First-principles data

[PBE] BaNi2GeSn [I4mm]: D(E) averaged from about 0.2 eV below to about 0.2 eV above EF = 0.673 states/eV per atom
[rev-vdW-DF2] Ge₃MnSSe₃ [Pm, monoclinic] (remark: doubtful): D(E) averaged from about 0.2 eV below to about 0.2 eV above EF = 0.057 states/eV per atom, spin polarization around the Fermi energy = 21.75 %
[PBE] WCS [C2/m], at 10 GPa: D(E) averaged from about 0.2 eV below to about 0.2 eV above EF = 0.386 states/eV per atom
[PBEsol] C₂SiW [P4̄m2, tetragonal]: D(E) averaged from about 0.2 eV below to about 0.2 eV above EF = 0.676 states/eV per atom, mean Fermi velocity ⟨vF⟩ = 4.081 10⁵ m/s
[PBEsol] RuCoNiSi6 [P3m1], +6.75% shear strain between [0001] and [1-100]: D(E) averaged from about 0.2 eV below to about 0.2 eV above EF = 0.358 states/eV per atom, strain energy Es = 12.05 meV per atom, shear stress = 4.502 GPa
[PBEsol] PtNiTe2 [R3m]: D(E) averaged from about 0.2 eV below to about 0.2 eV above EF = 0.501 states/eV per atom, mean Fermi velocity ⟨vF⟩ = 6.984 10⁵ m/s
[PBE] GaMn₂NNi [P4/mmm, tetragonal]: D(E) averaged from about 0.2 eV below to about 0.2 eV above EF = 0.557 states/eV per atom, spin polarization around the Fermi energy = 1.22 %, highest spin magnetic moment among all atomic sites = 1.561 μ_B
[optB88-vdW] ordered PtSi₀.₂₅Ge₀.₇₅ [Pm, monoclinic]: D(E) averaged from about 0.2 eV below to about 0.2 eV above EF = 0.270 states/eV per atom
[PBE] MnRhAsBi [P3m1]: D(E) averaged from about 0.2 eV below to about 0.2 eV above EF = 0.576 states/eV per atom, mean Fermi velocity ⟨vF⟩ = 4.415 10⁵ m/s, spin polarization around the Fermi energy = 7.95 %, highest spin magnetic moment among all atomic sites = 3.688 μ_B
[PBE] A15 AuZr₃ [Pm3̄n, cubic], ε_biax = +1% in the (110) plane: D(E) averaged from about 0.2 eV below to about 0.2 eV above EF = 1.095 states/eV per atom, strain energy Es = 2.326 meV per atom, mean biaxial stress (tension positive) = 1.785 GPa
[PBE] O₂PbSeV [P4/mmm, tetragonal], constrained to the PbZrO₂Se lattice: D(E) averaged from about 0.2 eV below to about 0.2 eV above EF = 0.420 states/eV per atom, spin polarization around the Fermi energy = 93.51 %, highest spin magnetic moment among all atomic sites = 1.147 μ_B
[PBEsol] ClZr, nanosheet: D(E) averaged from about 0.2 eV below to about 0.2 eV above EF = 0.256 states/eV per atom